{"formula": "GeSc2SeTe3", "sg": "Imm2", "case": "(010) surface plane, thickness t = 8.8 Å", "xc": "BLYP", "electron affinity [eV]": 3.71}
{"formula": "chalcopyrite lithium indium telluride", "sg": "I-42d", "case": "(110) surface plane, thickness t = 9.2 Å", "xc": "r²SCAN", "electron affinity [eV]": 3.83}